DFT results

We ran DD-PBE0 on HSE06 geometries on a Co-for-La substitution (Co(La)) in hexagonal lanthanum oxide (P-3m1, no. 164) (charge +1, spin 5/2, about C3v symmetry, nucleus: O with 1 Co at 1.84 Å and 3 La at 2.40 Å, 1.84 Å from the atom with the most spin) and found that its isotropic part of the ¹⁷O hyperfine tensor is -13.2 MHz, its ¹⁷O anisotropic HFCC A_aniso (A∥ = A_iso + 2A_aniso) is -5.14 MHz, its ¹⁷O CQ is -3.60 MHz and its Voronoi spin population of the atom is 0.336 electrons.

When Se on O's site in monoclinic ZrO2 (P21/c) (charge +3, spin 1/2, on the O site with 3 Zr at a mean 2.09 Å, about C1 symmetry, nucleus: O with 4 Zr at 2.12 to 2.31 Å, 2.94 Å from the atom with the most spin) is calculated with HSE (remark: this charge is never the stable one), the isotropic part of the ¹⁷O hyperfine tensor is -6.59 MHz, the ¹⁷O anisotropic HFCC A_aniso (A∥ = A_iso + 2A_aniso) is -3.90 MHz, the ¹⁷O CQ is -0.69 MHz, the quadrupole asymmetry parameter is 0.81, the Voronoi spin population of the atom is 0.026 electrons and the PAW-sphere s spin population of the atom is 0.001 electrons.

We ran r²SCAN on HSE06 geometries on the Ga–La complex (Ga(Al)–La(Al)) in alpha-alumina (R-3c, no. 167) (charge -1, spin 1/2, about C1 symmetry, nucleus: O with 3 Al at 1.84 to 1.97 Å, 2.28 Å from the atom with the most spin) (remark: this charge is never the stable one; in a test radical the isotropic part was over 25% off the all-electron value) and found that its isotropic part of the ¹⁷O hyperfine tensor is -47.1 MHz and its ¹⁷O anisotropic HFCC A_aniso (A∥ = A_iso + 2A_aniso) is -4.90 MHz.

We ran r²SCAN on HSE06 geometries on a Co-for-Ti substitution (Co(Ti)) in anatase (titanium dioxide) (charge +2, spin 3/2, about C1 symmetry, nucleus: O with 1 Co at 1.85 Å and 2 Ti at 1.97 Å, 1.85 Å from the atom with the most spin) (remark: a lower, rearranged state exists; in a test radical the isotropic part was over 25% off the all-electron value) and found that its isotropic part of the ¹⁷O hyperfine tensor is -4.01 MHz and its ¹⁷O anisotropic HFCC A_aniso (A∥ = A_iso + 2A_aniso) is 2.84 MHz.

We ran HSE on a Fe-for-Ge substitution (Fe(Ge)) in rutile germanium dioxide (P42/mnm, no. 136) (charge 0, spin 1, about D2h symmetry, nucleus: O with 3 Ge at 1.87 to 1.93 Å, 4.31 Å from the atom with the most spin, mean of 2 alike) and found that its isotropic part of the ¹⁷O hyperfine tensor is 0.22 MHz, its ¹⁷O anisotropic HFCC A_aniso (A∥ = A_iso + 2A_aniso) is 0.39 MHz, its ¹⁷O CQ is 8.22 MHz, its quadrupole asymmetry parameter is 0.12, its Voronoi spin population of the atom is -0.004 electrons and its p-orbital spin population in the atom's PAW sphere is -0.004 electrons.

We ran r²SCAN on HSE06 geometries on the La–S complex (La(Hf)–S(O)) in baddeleyite-type hafnium oxide (charge 0, spin 1/2, on the O site with 3 Hf at a mean 2.08 Å, about C1 symmetry, nucleus: O with 3 Hf at 2.09 to 2.23 Å and 1 La at 2.42 Å, 3.01 Å from the atom with the most spin) (remark: this charge is never the stable one; in a test radical the isotropic part was over 25% off the all-electron value) and found that its isotropic part of the ¹⁷O hyperfine tensor is -8.06 MHz and its ¹⁷O anisotropic HFCC A_aniso (A∥ = A_iso + 2A_aniso) is -4.13 MHz.

We ran DD-PBE0 on HSE06 geometries on the Cl–Fe complex (Cl(O)–Fe(Ga)) in monoclinic gallium oxide (charge +1, spin 5/2, on the O site with 3 Ga at a mean 1.91 Å and the Ga site with 6 O at a mean 2.00 Å, about C1 symmetry, nucleus: O with 3 Ga at 1.88 to 2.09 Å and 1 Fe at 2.06 Å, 2.06 Å from the atom with the most spin) and found that its isotropic part of the ¹⁷O hyperfine tensor is -10.3 MHz, its ¹⁷O anisotropic HFCC A_aniso (A∥ = A_iso + 2A_aniso) is -3.04 MHz, its ¹⁷O CQ is -2.72 MHz and its Voronoi spin population of the atom is 0.089 electrons.

When La on Zr's site next to interstitial H in ZrSiO4 (I41/amd) (charge +1, spin 1/2, about C1 symmetry, nucleus: O with 1 Si at 1.68 Å, 1 Zr at 2.22 Å and 1 La at 2.58 Å, with the most spin) is calculated with HSE (remark: this charge is never the stable one), the isotropic part of the ¹⁷O hyperfine tensor is -59.9 MHz, the ¹⁷O anisotropic HFCC A_aniso (A∥ = A_iso + 2A_aniso) is -80.4 MHz, the ¹⁷O CQ is -8.40 MHz, the quadrupole asymmetry parameter is 0.87, the Voronoi spin population of the atom is 0.505 electrons and the PAW-sphere s spin population of the atom is 0.011 electrons.

We ran HSE on C on Si's site next to Zr on Si's site in α-quartz SiO2 (P3221) (charge -1, spin 1/2, about C1 symmetry, nucleus: O with 1 C at 1.31 Å and 1 Zr at 2.00 Å, 1.31 Å from the atom with the most spin) (remark: a lower, rearranged state exists) and found that its isotropic part of the ¹⁷O hyperfine tensor is -70.7 MHz, its ¹⁷O anisotropic HFCC A_aniso (A∥ = A_iso + 2A_aniso) is -16.7 MHz, its ¹⁷O CQ is -7.73 MHz, its quadrupole asymmetry parameter is 0.32, its Voronoi spin population of the atom is 0.096 electrons and its PAW-sphere s spin population of the atom is 0.008 electrons.

We ran DD-PBE0 on HSE06 geometries on a W-for-Hf substitution (W(Hf)) in HfZrO4 (HZO) (Pc, no. 7) (polar orthorhombic phase, Hf and Zr in alternate (001) planes, charge 0, spin 1, about C1 symmetry, nucleus: O with 1 W at 2.04 Å, 1 Hf at 2.13 Å and 1 Zr at 2.16 Å, 2.04 Å from the atom with the most spin) and found that its isotropic part of the ¹⁷O hyperfine tensor is 2.08 MHz, its ¹⁷O anisotropic HFCC A_aniso (A∥ = A_iso + 2A_aniso) is 2.34 MHz, its ¹⁷O CQ is 2.82 MHz and its Voronoi spin population of the atom is 0.076 electrons.

When the Si–Ti complex (Si(Hf)–Ti(Hf)) in HfSiO4 (hafnium silicate) (I41/amd, no. 141) (charge -1, spin 1/2, about Cs symmetry, nucleus: O with 1 Si at 1.63 Å, 1 Ti at 1.97 Å and 1 Hf at 2.17 Å, 1.97 Å from the atom with the most spin) is calculated with r²SCAN on HSE06 geometries (remark: in a test radical the isotropic part was over 25% off the all-electron value), the isotropic part of the ¹⁷O hyperfine tensor is 3.30 MHz and the ¹⁷O anisotropic HFCC A_aniso (A∥ = A_iso + 2A_aniso) is -2.00 MHz.

We ran r²SCAN on HSE06 geometries on Cu on Zn's site next to a vacancy of O in wurtzite ZnO (P63mc) (charge 0, spin 1/2, about Cs symmetry, nucleus: O with 1 Cu at 1.91 Å and 3 Zn at 2.00 Å, 1.91 Å from the atom with the most spin) (remark: this charge is never the stable one; in a test radical the isotropic part was over 25% off the all-electron value) and found that its isotropic part of the ¹⁷O hyperfine tensor is -52.8 MHz and its ¹⁷O anisotropic HFCC A_aniso (A∥ = A_iso + 2A_aniso) is -25.5 MHz.

We ran HSE on F on O's site next to Ge on Y's site in cubic Y2O3 (Ia-3) (charge -1, spin 1/2, on the Y site with 6 O at a mean 2.28 Å, about C1 symmetry, nucleus: O with 3 Y at 2.18 to 2.20 Å, 3.18 Å from the atom with the most spin) and found that its isotropic part of the ¹⁷O hyperfine tensor is -11.2 MHz, its ¹⁷O anisotropic HFCC A_aniso (A∥ = A_iso + 2A_aniso) is -2.67 MHz, its ¹⁷O CQ is 0.76 MHz, its quadrupole asymmetry parameter is 0.49, its Voronoi spin population of the atom is 0.026 electrons and its PAW-sphere s spin population of the atom is 0.001 electrons.

We ran PBEsol on HSE06 geometries on the Sc–H complex (Sc(Mg)–H(i)) in MgO (magnesium oxide) (charge +1, spin 1/2, about C3v symmetry, nucleus: O with 1 H at 1.74 Å and 6 Mg at 2.09 to 2.19 Å, 1.74 Å from the atom with the most spin) (remark: this charge is never the stable one) and found that its isotropic part of the ¹⁷O hyperfine tensor is -91.6 MHz, its ¹⁷O anisotropic HFCC A_aniso (A∥ = A_iso + 2A_aniso) is -24.4 MHz, its ¹⁷O CQ is -1.76 MHz and its Voronoi spin population of the atom is 0.154 electrons.

We ran HSE on the N–Zn complex (N(O)–Zn(Sn)) in tetragonal rutile tin dioxide (charge 0, spin 1/2, about C1 symmetry, nucleus: O with 1 N at 1.34 Å, 1 Zn at 2.15 Å and 1 Sn at 2.27 Å, part of the defect, 1.34 Å from the atom with the most spin) and found that its isotropic part of the ¹⁷O hyperfine tensor is -30.0 MHz, its ¹⁷O anisotropic HFCC A_aniso (A∥ = A_iso + 2A_aniso) is -43.9 MHz, its Voronoi spin population of the atom is 0.243 electrons, its PAW-sphere s spin population of the atom is 0.005 electrons and its p-orbital spin population in the atom's PAW sphere is 0.196 electrons.